Crystal & Space group & System & Functional & Remark & Result \\
\hline
zircon-type hafnium silicate & - & Au_Hf center & DD-RSH-CAM & - & nearest-neighbour Au–O distance, charge state +3 1.89 Å; gold displacement from the lattice site in the +3 charge state 0.47 Å; nearest-neighbour Au–O distance, charge state +2 1.99 Å; gold displacement from the lattice site in the +2 charge state 0.47 Å; nearest-neighbour Au–O distance, charge state 0 1.99 Å; gold displacement from the lattice site in the 0 charge state 0.37 Å \\
MgAl2O4 spinel & Fd-3m & Au on Al's site & DD-RSH-CAM & this charge state isn't settled & nearest-neighbour Au–O distance, charge state -1 2.14 Å; gold displacement from the lattice site in the -1 charge state 0.00 Å; nearest-neighbour Au–O distance, charge state -2 2.11 Å; gold displacement from the lattice site in the -2 charge state 0.68 Å; nearest-neighbour Au–O distance, charge state -4 2.54 Å; gold displacement from the lattice site in the -4 charge state 0.66 Å \\
zircon-type ZrSiO4 & - & Au_Zr center & HSE & - & nearest-neighbour Au–O distance, charge state -3 2.30 Å; gold displacement from the lattice site in the -3 charge state 0.00 Å \\
ordered Hf0.5Zr0.5O2 & P-1 & Au_i center, alloy with an ordered atomic arrangement & r²SCAN & - & nearest-neighbour Au–O distance, charge state +1 2.05 Å; nearest-neighbour Au–O distance, charge state -1 2.23 Å \\